Simulation summary

crystal	symmetry	case	functional	remark	result
OsAl	No. 221	Na on the Os site	RPBE on r2SCAN geometries	not checked against measurements	Na impurity formation energy, referenced to bulk Na and bulk Os 2.29 eV
osmium	No. 194	N at a vacancy trap site, N coordination: 3 Os, incl. E_f(vacancy), N source: N2 gas	RPBE on rescaled r2SCAN geometries	not checked against measurements	E_sol (no ZPE) 4.51 eV; ΔE_sol (with r2SCAN ZPE correction) 4.54 eV
an extra La atom in amorphous Ti38B25N37	-	relaxed from the largest voids, mean over sites	r2SCAN	not checked against measurements; a learned potential made the glass	solution energy relative to bulk La -0.15 eV
moly disilicide	No. 139	Fe on the Si site, chemical-potential range limited by precipitation of the pure elements or by vacancies forming spontaneously, without other compounds as competing phases	RPBE on r2SCAN geometries	not checked against measurements; may not be converged with the cell's size	solution energy of Fe under Mo-rich conditions, relative to bulk Fe 1.17 eV; solution energy of Fe under Si-rich conditions, relative to bulk Fe 1.86 eV
molybdenum	No. 229	I at a vacancy trap site, I coordination: 14 Mo, incl. E_f(vacancy), I source: HI, H2 released	PBEsol on rescaled r2SCAN geometries	not checked against measurements	E_sol (no ZPE) 2.83 eV; ΔE_sol (with r2SCAN ZPE correction) 2.85 eV
Ru_i in amorphous TeO2	-	q = +4 e, Fermi level in mid-gap, arithmetic mean over the global-minimum sites of the cells	r2SCAN+rVV10 on r2SCAN geometries	not checked against measurements; a learned potential made the glass	solution energy relative to bulk Ru 1.97 eV; solution energy relative to a free ruthenium atom -4.70 eV
zirconium	No. 194	Cr at a substitutional site	optB86b-vdW on r2SCAN geometries	not checked against measurements	solution energy of Cr relative to bulk Cr 1.21 eV
zirconium monocarbide	No. 225	Si on the C site, chemical-potential range limited by precipitation of the pure elements or by vacancies forming spontaneously, without other compounds as competing phases	optB86b-vdW on r2SCAN geometries	not checked against measurements	solution energy of Si under Zr-rich conditions, relative to bulk Si 1.38 eV; solution energy of Si under C-rich conditions, relative to bulk Si 2.57 eV
titanium disilicide	No. 63	Ir interstitial	r2SCAN	not checked against measurements	solution energy of Ir relative to bulk Ir 0.57 eV
amorphous phase of MgSiO3	-	one Ne atom, at the minimum-energy site of one simulation cell, centre 2.33 Å from the closest atom of the guest-free glass, closest contact Ne···O = 2.54 Å	r2SCAN on r2SCAN+rVV10 geometries	not checked against measurements; a learned potential made the glass	E(host + dissolved gas) − E(host) − E(free gas) 0.21 eV
ruthenium monosilicide	No. 221	Rh on the Si site	RPBE on r2SCAN geometries	not checked against measurements	Rh impurity formation energy, referenced to bulk Rh and bulk Si 1.96 eV
titanium diboride	No. 191	Pt on the B site, chemical-potential range limited by precipitation of the pure elements or by vacancies forming spontaneously, without other compounds as competing phases	r2SCAN	not checked against measurements; may not be converged with the cell's size	solution energy of Pt under Ti-rich conditions, relative to bulk Pt 3.80 eV; solution energy of Pt under B-rich conditions, relative to bulk Pt 5.49 eV